{"compound": "Ag4ZnGa4", "space_group": "I4/mmm", "method": "DFT (r2SCAN)", "NN Ag–Zn separation [Å]": 2.84, "nearest-neighbour Ga–Ga distance [Å]": 2.85}